rVV10 gives h-BN (-1.5% uniaxial strain along [1-100]) (remark: doubtful) a hole effective mass (harmonic mean over directions) of 1.150 m_0. optB88-vdW gives monoclinic GeN4Sn2 in P2_1/m (remark: doubtful) a hole effective mass (harmonic mean over directions) of 3.635 m_0. rSCAN gives cubic Cl3CsTl in Fm-3m a hole effective mass (harmonic mean over directions) of 0.614 m_0. GFN1-xTB (tight binding) predicts that monoclinic ordered Hf0.25Ti0.75O2 in C2/m (+1.6% uniaxial strain along [001]) has a hole effective mass (harmonic mean over directions) of 0.819 m_0, an energy relative to the unstrained structure of 0.980 meV atom⁻¹ and a uniaxial tensile stress (negative in compression) of 2.072 GPa. PBE gives orthorhombic O13Pb4Sb2Zr2 in Imm2 (at 3 GPa) (remark: doubtful) a hole effective mass (harmonic mean over directions) of 0.913 m_0. PBEsol gives monoclinic As2O7Sn2 in P2_1/c a hole effective mass (harmonic mean over directions) of 1.721 m_0. PBE+D3(BJ) gives tetragonal CdO2Sn in P4mm a hole effective mass (harmonic mean over directions) of 0.686 m_0. optB86b-vdW predicts that LaYAl2O6 in I-42m (-1% biaxial strain in the (001) plane) has a hole effective mass (harmonic mean over directions) of 1.032 m_0. PBE gives orthorhombic Al3AsGa3P5 in Pmm2 a hole effective mass (harmonic mean over directions) of 0.272 m_0. PBEsol predicts that a freestanding sheet of SSeZr (on the lattice of SnSSe) has a hole effective mass (harmonic mean over directions) of 0.196 m_0. LDA gives TlI-type SSn (+2.4% uniaxial strain along [001], other dimensions held) a hole effective mass (harmonic mean over directions) of 0.124 m_0, an energy relative to the unstrained structure of 4.246 meV atom⁻¹ and a uniaxial tensile stress (negative in compression) of 2.408 GPa. Experiment gives unstrained SSn (orthorhombic, Pnma) a hole mass of 0.95 m_e (density-of-states). PBE predicts that tetragonal AuBr in I4_1/amd (at 2 GPa) has a hole effective mass (harmonic mean over directions) of 0.431 m_0.